compound, symmetry, system, theory, result
Mg₄STe₅Zn₂, P3m1, keeping the Mg₄Sn₂STe₅ lattice, HSE03+SOC, calculated band gap 0.0 eV
cobalt carbodiimide, P6₃/mmc, -, DFT-r2SCAN, density of states within about 0.4 eV of the Fermi level 0.327 states/eV per atom
Fe₂Ir₂Si₂TiZr, P4̄m2, -, RPA@r2SCAN, energy of formation -0.6 eV/atom
Sn2TiPbO6, P4mm, -, DFT-r2SCAN, volume 14 Å³/atom
CoNi₅Pd₃Pt, Pm, -, EAM (force field), volume 13 Å³/atom
CuGe₆Pt₃, R3̄m, +3% [0001] uniaxial strain, DFT-r2SCAN, lattice constant a 4.039 Å; lattice constant c 37.62 Å; density 10.17 g/cm³; mean distance to the nearest neighbour 2.565 Å; shortest distance from Pt to its first shell of neighbours 2.515 Å; longest distance from Pt to its first shell of neighbours 2.738 Å
Al₄MnRu₅, P4/mmm, -, DFT-PBEsol, net moment 0.2 μB/atom
CHf₂, P3̄m1, keeping the Ta₂C lattice, DFT-PBEsol, elastic Debye temperature 368.6 K
AsCsK₂O₄, I4̄2m, -, DFT-HSE06, lattice constant a 6.407 Å; lattice constant c 8.038 Å; density 3.523 g/cm³; mean distance to the nearest neighbour 2.134 Å; shortest distance from Cs to its first shell of neighbours 3.272 Å; longest distance from Cs to its first shell of neighbours 3.361 Å
KNa2YCl6, R3, +3% biaxial strain in the (0001) plane, MACE-MPA-0 (machine-learned potential), volume 31 Å³/atom
AgAlSiS4, C2, -, DFT-PBEsol, energy of formation -0.7 eV/atom
Cd3Be2Se4Te, R3m, -, DFT-PBEsol, volume 25 Å³/atom
Ce₂FeNNi, P4/mmm, -, DFT-r2SCAN, volume 17 Å³/atom
3R-indium monoselenide, -, -1.2% (101̄0) biaxial strain, HSE06+D3, strain normal to the (10-10) plane 0.561 %
InPt₆Sb, P4/mmm, -, DFT-r2SCAN, density of states within about 0.2 eV of the Fermi level 0.345 states/eV per atom
Ba₂In₂OP₂, I4/mmm, -, MACE-MPA-0 (machine-learned potential), energy of formation -0.9 eV/atom